## Fe2PtPd [P4/mmm], spins alternating (110) planes
DFT (PBE) results
calculated density: 12.30 g/cm^3
mean nearest-neighbour (NN) spacing: 2.658 Å

## ScGe2GaSe5 [P3m1, #156]
rVV10 results
calculated density: 5.074 g/cm^3
mean nearest-neighbour (NN) spacing: 2.711 Å
cell length a: 3.943 Å
lattice constant c: 15.92 Å
average first-shell bond length around the Se site: 2.758 Å

## CaZrPt4 [F-43m]
DFT (PBEsol) results
calculated density: 14.29 g/cm^3
mean nearest-neighbour (NN) spacing: 2.805 Å
cell length a: 7.511 Å
average Ca-site bond length (16 nearest neighbors): 3.148 Å

## NaH [Fm-3m, #225], -1.2% uniaxial strain parallel to [001]
DFT (PBEsol) results
calculated density: 1.459 g/cm^3
mean nearest-neighbour (NN) spacing: 2.367 Å
d_min(Na–first shell): 2.367 Å
maximum first-shell bond length around sodium: 2.402 Å
mean lateral strain ε_lat: 0.254 %
experiment: unstrained NaH (rock-salt, Fm-3m): density 1.396 g/cm³

## Ga2NP [P3m1, #156]
DFT (PBEsol) results
calculated density: 4.953 g/cm^3
mean nearest-neighbour (NN) spacing: 2.086 Å
cell length a: 3.513 Å
lattice constant c: 17.35 Å

## NaHP2O6 [R32, #155]
DFT (PBEsol) results
calculated density: 4.117 g/cm^3
mean nearest-neighbour (NN) spacing: 1.720 Å
cell length a: 4.624 Å
lattice constant c: 11.89 Å
average Na-site bond length (3 nearest neighbors): 1.992 Å

## Sn3SiC4 [P-43m, #215], biaxial ε_∥ = +0.5%, (001) plane
DFT (PBEsol) results
calculated density: 6.228 g/cm^3
mean nearest-neighbour (NN) spacing: 2.022 Å
d_min(C–first shell): 1.932 Å
maximum first-shell bond length around carbon: 2.173 Å
strain component in the direction normal to (001): -0.450 %

## cubic perovskite CsPbBr3, +1.2% uniaxial strain parallel to [110]
DFT (PBE) results
calculated density: 4.427 g/cm^3
mean nearest-neighbour (NN) spacing: 3.247 Å
d_min(Br–first shell): 3.002 Å
maximum first-shell bond length around bromine: 3.010 Å
mean lateral strain ε_lat: -0.439 %
experiment: unstrained CsPbBr3 (orthorhombic, Pnma): density 4.86 g/cm³